| Compound | Space group | Theory | min. internuclear distance [angstrom] |
|---|---|---|---|
| ZrTiGe2Si2 | C2 | DFT-r2SCAN | 2.623 |
| GeSiN2O | Cm | DFT-PBE | 1.636 |
| Cd4SSe3 | Cm | DFT-PBE | 2.590 |
| Au3CuSn4 | C2/m | DFT-PBE | 2.644 |
| InAlO3 | Cc | DFT-PBEsol | 1.758 |
| Al5PAs4 | Cm | DFT-PBEsol | 2.377 |
| ordered Hf0.5Zr0.5O2 | P21 | DFT-PBEsol | 2.041 |
| TiMoSi4 | P2/c | DFT-PBEsol | 2.490 |
| gamma-Y2Si2O7 | P21/c | DFT-PBEsol | 1.641 |
| ordered PbSe0.6Te0.4 | C2/m | DFT-PBE | 3.098 |
| ordered Ge0.5Si0.5O2 | P2/c | DFT-r2SCAN | 1.759 |
| AuBiTe4 | P2/m | DFT-PBEsol | 2.721 |